Compound & Space group & Method & DOS within ~0.2 eV of E$_F$ [states/eV per atom] & avg. Fermi velocity v$_F$ [10⁵ m/s] & G$_H$ [GPa] & Young's modulus (Voigt–Reuss–Hill average) [GPa] & Polycrystalline Poisson's ratio ν (Hill average) & Longitudinal wave speed c$_L$ in a polycrystal [km s⁻¹] \\
\hline
Sr2PtZn & Amm2 & HSE & 0.440 & 5.513 & 17.83 & 45.41 & 0.273 & 3.045 \\